Calculated properties

* GaAs (F-43m), As-site Si in the core of the 90° As-core Shockley partial, Burgers vector 1/6⟨112⟩, line along ⟨110⟩, glide plane (111), core structure: glide set, with the double-period reconstruction, one defect per 16.0 Å of line: DFT-r2SCAN (remark: this method missed its lab check in Si; includes the potential of a charged line, which depends on the cell) defect–dislocation binding energy at EF = EV + 0.2 eV, positive for attraction 0.89 eV, defect–dislocation binding energy at EF = EV + 0.82 eV, positive for attraction 0.89 eV
* gas-phase electron-impact dissociative ionization e + Ni(O)H → NiH⁺ + O + 2e: ωB97M-V//ωB97X-D3(BJ) (remark: not checked against measurements; a ground state's spin is unsure) 0 K thermochemical limit for the reaction 11.43 eV
* aqueous-phase F⁻ attack that cleaves the Si–N bond of the SiN_x model cluster Si(NHSiH3)(OH)2-NHSiH3, 3 added explicit waters, c(etchant) = 1 mol/L, along the associative path: r2SCAN-D4/SMD//B3LYP-D4 (remark: this method missed its lab check; in ωB97M-V/SMD it lies below a neighboring minimum, so is no barrier from that side) G(TS2) − G(separated reactants) for H transfer at 25 °C 42.7 kJ mol⁻¹
* bare W(110) slab, N atom (in C8H22MoN4; bonded to 2 C and Mo) of reacted Mo(NMe2)4 (split into C8H22MoN4 (on W) and 2 × H (on W)), coverage = 0.88/nm2: r2SCAN ΔSCF on r2SCAN+rVV10 geometries (remark: not checked against measurements; other products may be lower; a charge-transfer final state, so the main line may lie higher) core-level N 1s binding-energy shift (relative to N bonded to 2 C and Mo in gaseous Mo(NMe2)4, after adding the adsorbate-free surface's work function) -0.98 eV, final-state (screening) part of the N 1s shift (relative to N bonded to 2 C and Mo in gaseous Mo(NMe2)4, after adding the adsorbate-free surface's work function) -2.18 eV
* HCOOH* + O* → HCOO* + OH* on Ru(0001): rev-vdW-DF2 (remark: this method missed its lab check) energy barrier measured from the isolated adsorbed reactants 0.46 eV
* isolated neutral Hg–Bi atom pair, lowest-lying state found, measured from the free-atom dissociation limit: scalar-relativistic Hartree-Fock (remark: not checked against measurements) interaction energy at a separation of 1 Å 436.3 eV, interaction energy at a separation of 1.1 Å 282.3 eV
* amorphous In-Ga oxide (In:Ga = 1:5), O atom (neighbours Ga at 1.85 Å (which has 4 O), Ga at 1.87 Å (3 O), In at 2.14 Å (6 O); 2.6 Å from the defect) at an O vacancy (charge +1; the missing O was bonded to 3 Ga; nearest metals Ga at 1.5 Å, Ga at 2.4 Å, Ga at 2.7 Å, Ga at 2.8 Å and Ga at 3.1 Å): DFT-r2SCAN (remark: a learned potential made the glass; it may ionize in a larger cell; this form is never the stable one in HSE06) s contribution to the local spin moment in the PAW sphere 0.013 electrons, l = 1 projected spin population in the atom's PAW augmentation sphere 0.045 electrons
* vacancy V_W in free-standing ML 2H-WSe2 (4% tensile biaxial strain): r2SCAN+rVV10 + spin-orbit coupling (remark: such values missed their lab check) (+/0) thermodynamic transition level above the valence band edge -0.30 eV, donor ionization energy (+/0) 1.26 eV, (+1/0) charge transition level relative to the vacuum level -5.56 eV, acceptor ionization energy (0/-) 0.65 eV, (0/-) thermodynamic transition level below the conduction band edge 0.32 eV, (0/-1) charge transition level relative to the vacuum level -4.62 eV
* a-SiO2 slab with 4.1 surface OH per nm², MoCl5 adsorbed on a full inhibitor layer of butanoic acid (bound by nPrCOOH + OH* → C4H7O2* + H2O; 3.4 per nm²), A = 1.45 nm² per cell: transition-state theory on HSE06-D3(BJ)//r2SCAN+rVV10 (remark: not checked against measurements; one patch of a glass that a learned potential made; the slab has a lower form; with estimated vibrations) activation energy for molecular desorption from the Arrhenius equation at 400 °C 1.26 eV, 250 °C rate constant for desorption as the intact molecule, as log10(k/s⁻¹) 5.4, 400 °C rate constant for desorption as the intact molecule, as log10(k/s⁻¹) 8.1, 550 °C rate constant for desorption as the intact molecule, as log10(k/s⁻¹) 9.8
* 4H-SiC, complex of a C antisite on the Si site and Sc substituting for Si, 4H structure, net charge 0, Cs-symmetric geometry: RPBE at r2SCAN's lattice shortest C–C bond length at the defect 1.425 Å
* amorphous In-Ga-Zn oxide (In:Ga:Zn = 1:3:2), O atom (bonded to 3 Ga at 1.86 to 1.89 Å) (the higher in coupling of 2 such), defect-free, quenched sample 4: DFT-r2SCAN (remark: such values missed their lab check; a learned potential made the glass) NQCC C_Q for ¹⁷O 6.22 MHz, asymmetry parameter η of the electric field gradient tensor 0.13
* an adlayer of NH on Si-terminated TiSi(210) (axes b < c < a), 0.97 nm² cell: rev-vdW-DF2 surface work function at 12.3 adsorbates/nm² 2.63 eV, mean atoms-in-molecules (Bader) net charge per adsorbate at 12.3 per square nanometre -1.32 e
* amorphous In-Ga-Zn-O (In:Ga:Zn = 3:1:2), In atom (bonded to 5 O at 2.09 to 2.27 Å), quenched, defect-free, sample ID 1: HSE06 on r2SCAN geometries (remark: such values missed their lab check, which had only other elements; a learned potential made the glass) ¹¹⁵In C_Q 266 MHz
* reaction H2* + F* → HF* + H* on Si/Ti-terminated C54-TiSi2(131) (axes a < b < c): harmonic transition-state theory on r2SCAN+rVV10//rev-vdW-DF2 (remark: the same calculation in rev-vdW-DF2 missed its lab check on barriers) log₁₀(k1/s⁻¹), forward step, per site with θ = 1 for each adsorbed reactant, T = 200 °C -4.0, log₁₀(k1/s⁻¹), forward step, per site with θ = 1 for each adsorbed reactant, T = 300 °C -1.3, log₁₀(k1/s⁻¹), forward step, per site with θ = 1 for each adsorbed reactant, T = 400 °C 0.6, log10 of the reverse rate coefficient in s⁻¹ per surface site at 300 °C, for unit coverages of the reacting species 11.3
* WO3 (P21/c), P substituting for O, 4e site, 2-fold W coordination, ⟨d⟩ = 1.97 Å: DFT-r2SCAN Q_Bader(P), q = +3 1.54 e
* transition state in the aqueous cleavage of the Sc-O bond of ScF2(H2O)-OSc(OH)2(H2O) (a cluster model of Sc2O3) by acid hydrolysis with H3O⁺, 3 further explicit waters, etchant at 1 mol/L, hydrolysis; at this point: Sc-O breaks: ωB97M-V/SMD//B3LYP-D4 Wiberg bond index of the Sc–O bond to the leaving group 0.07, intrinsic atomic orbital (IAO) charge on the Sc center 1.50 e, IAO partial charge of the leaving oxygen atom -0.86 e
* SiO2 film on the Si(001) substrate in model 2, regular Si-Si bond with added H and Cl (charge 0; 1.0 Å into the Si from the interface; nearest its centre are Si at 1.2 Å, O at 1.4 Å and O at 1.5 Å) in a stack: PBEsol on HSE06 geometries (remark: atoms' shifts narrowly missed their lab check; one small model of the interface) change in initial-state O 1s binding energy caused by the defect at one atom 5.4 Å from its centre -0.05 eV, change in initial-state Si 2p binding energy caused by the defect at one atom 5.5 Å from its centre -0.36 eV, change in initial-state Si 2p binding energy caused by the defect at one atom 5.9 Å from its centre -0.01 eV
* Ru segregant at the Ti-terminated Mo(110)/TiN(111) coincidence interface, substituting at the Mo site of greatest compression, areal density one solute per 0.98 nm², 14:13 cell matching, rotation angle 0.8°, TiN in-plane strains of 0.2% and -2.7%: DFT-r2SCAN (remark: not checked against measurements; an idealized interface, with no sites tried inside the TiN) segregation energy relative to a substitutional site in bulk Mo (negative = favorable segregation) -0.09 eV
* gaseous AsCl2(NMe2): PBE0-D3(BJ) r_min(As–Cl), centre to ligand 2.178 Å, maximum centre–ligand As–Cl bond distance 2.225 Å, As-N bond length (central atom to ligand) 1.806 Å, IAO partial charge of the central As atom 0.85 e, QTAIM charge on the central As 1.42 e
* amorphous In-Ga-Zn-O (In:Ga:Zn = 4:2:3), O atom (bonded to 1 In, 1 Ga and 1 Zn; 3.17 Å from the defect) at an O vacancy holding two H (charge +2; as one H on metal and a hydroxyl; the missing O was bonded to 3 In and 1 Zn; nearest metals In at 2.0 Å, Zn at 2.1 Å, In at 2.3 Å, In at 2.7 Å and Ga at 3.1 Å): LAK on r2SCAN geometries (remark: such values missed their lab check; a learned potential made the glass) NQCC C_Q for ¹⁷O 4.63 MHz
* gas-phase dissociation InMe2Cl⁻ → InMeCl + CH3⁻: ωB97M-V//ωB97X-D3(BJ) (remark: not checked against measurements) ΔE of dissociation at 0 K 3.47 eV
* gas-phase dissociative ionization e⁻ + Ti(OEt)4 → Ti(OEt)3⁺ + OEt + 2 e⁻: PBE0-D3(BJ)//ωB97X-D3(BJ) (remark: not checked against measurements; a structure keeps a stray imaginary mode) 0 K thermochemical limit for the reaction 10.28 eV
* (111)-oriented polar orthorhombic Hf0.5Zr0.5O2 (space group Pca2_1) between short-circuited (0001)-oriented ruthenium electrodes, 6 cation planes thick, ordered alloy, hcp Ru strained to fit the film, abrupt single-domain model, polarization counted from cubic fluorite, with 1/4 O removed for each outermost cation at its top interface, polarized toward the top interface: RPBE on r2SCAN+rVV10 geometries (remark: not checked against measurements; includes any change in the interface's reconstruction) uncorrected oxygen removal energy at the stoichiometric interface with respect to O2 at 0 K 3.33 eV per O removed
* beta-Si3N4, Ca substituting for Si, charge state -2, free-carrier scattering neglected, defect concentration 1 × 10²⁰ cm⁻³, directionally averaged: HSE06 (partly with r2SCAN force constants) + T-matrix and Boltzmann transport (remark: the same calculation in r2SCAN missed its lab check on dopants that give free carriers; the defect's scattering is probably a little low; this method makes the pure crystal's conductivity far too high) defect contribution to the thermal resistivity at 300 K 13 m K/kW
* fluorinated α-Al2O3(0001), with 10.2 F per nm², reaction Al* + 3 F* + 2 Hacac(g) → Al vacancy + AlF(acac)2(g) + 2 HF(g) at a top Al atom (originally bonded to 3 F and 3 O), in a rebuilt form of the surface, 1.37 nm² cell: ωB97M-V//r2SCAN+rVV10 (remark: r2SCAN+rVV10 missed its lab check on which materials etch; the starting site has a lower form; the surface has many rebuilt forms, and lower ones may exist) total reaction energy per atom removed 3.40 eV
* gaseous B(NMe2)2(OH): PBE0-D3(BJ) r_min(B–N), centre to ligand 1.421 Å, maximum centre–ligand B–N bond distance 1.432 Å, B-O bond length (central atom to ligand) 1.388 Å, IAO partial charge of the central B atom 0.49 e, QTAIM charge on the central B 2.29 e
* polar orthorhombic (Pca21) ZrO2 with Ca on 3.12% of the cation sites and compensating vacancies on 1.56% of the O sites, film orientation (001), biaxial strain -2%, one Zr31CaO63 SQS, switching path: uniform, polar ↔ spacer layer swap: DFT (LDA) (remark: not checked against measurements) ferroelectric switching barrier 40.3 meV per formula unit, energy of the switched state referenced to the as-built state, dopants staying on the same sites 25.1 meV per formula unit, half the switched polarization along c 56.0 μC/cm²
* polar orthorhombic (Pca21) HfO2 with Ca on 3.12% of the cation sites and compensating vacancies on 1.56% of the O sites, (111) film, +1% biaxial strain, one Hf31CaO63 SQS: DFT (LDA) (remark: not checked against measurements) a-axis length 5.207 Å, lattice constant b 5.004 Å, c-axis lattice constant 5.031 Å
* gas-phase dissociative electron attachment e⁻ + SnCl2(NMe2)2 → SnCl(NMe2)2 + Cl⁻: B2GP-PLYP-D3(BJ)//ωB97X-D3(BJ) (remark: not checked against measurements) 0 K thermochemical limit for the reaction 0.10 eV
* hydroxylated m-HfO2(-111) with 2.3 terminal and 2.3 bridging OH groups per nm², band of the bend of OH bonded to two Hf (the 2nd highest in wavenumber of 5 such; one mode per cell) at the reacting site after the step O-H* + HfBr4 → O-HfBr3* + HBr, in-plane cell area of 1.3 nm²: r2SCAN+rVV10 (remark: such values missed their lab check in r2SCAN+rVV10; the product may have lower forms) harmonic vibrational wavenumber ν̃ 927 cm⁻¹, harmonic wavenumber ν̃ of the deuterated analogue (D instead of H) 669 cm⁻¹
* isolated neutral Al–Tl atom pair, lowest-lying state found, measured from the free-atom dissociation limit: scalar-relativistic r2SCAN (remark: not checked against measurements; lacks spin-orbit coupling, which matters here) interaction energy at a separation of 1 Å 132.7 eV, interaction energy at a separation of 1.1 Å 84.96 eV, interaction energy at a separation of 1.2 Å 55.29 eV, interaction energy at a separation of 1.3 Å 36.46 eV, interaction energy at a separation of 1.4 Å 24.20 eV, interaction energy at a separation of 1.5 Å 16.01 eV
* substitutional N at the O site in an amorphous ZrO2 stack between TiN(001) electrodes, interface 1, 2.1 Å from the electrode's outermost plane, site bonded to 1 Ti and 3 Zr, 8.6×10¹³ /cm²: LAK (remark: one site in one model; includes another atom's leaving its site; includes a wider rearrangement of the stack; another form of the defect shifts it differently; the oxide holds a little charge at the Fermi level; only its sign was checked against measurements) electron barrier shift (positive for an increase in effective work function) -0.17 eV